phosphorus oxynitride [Cc] by DFT-HSE06 → computed least direct gap 7.01 eV